Computed values

formula	space group	method	result
tetragonal Pd5InAl4 intermetallic	P4/mmm, no. 123	DFT (r2SCAN)	4d-projected local density of states at the Fermi level per eV per palladium atom 0.19; 5s-projected local density of states at the Fermi level per eV per indium atom 0.078; 5p-projected local density of states at the Fermi level per eV per indium atom 0.30; 3p-projected local density of states at the Fermi level per eV per aluminum atom 0.28
LaPdZn4	Pmma	DFT (r2SCAN)	5d-projected local density of states at the Fermi level per eV per lanthanum atom 1.26; 4f-projected local density of states at the Fermi level per eV per lanthanum atom 0.14; 4d-projected local density of states at the Fermi level per eV per palladium atom 0.13; 3d-projected local density of states at the Fermi level per eV per zinc atom 0.009
tetragonal Co4PtAl5 intermetallic	P4/mmm, no. 123	DFT (r2SCAN)	3d-projected local density of states at the Fermi level per eV per cobalt atom 0.34; 5d-projected local density of states at the Fermi level per eV per platinum atom 0.25; 3p-projected local density of states at the Fermi level per eV per aluminum atom 0.13
monoclinic La7CoAu2 intermetallic	C2/c, no. 15	DFT (r2SCAN)	5d-projected local density of states at the Fermi level per eV per lanthanum atom 1.01; 4f-projected local density of states at the Fermi level per eV per lanthanum atom 0.12; 3d-projected local density of states at the Fermi level per eV per cobalt atom 0.55; 5d-projected local density of states at the Fermi level per eV per gold atom 0.067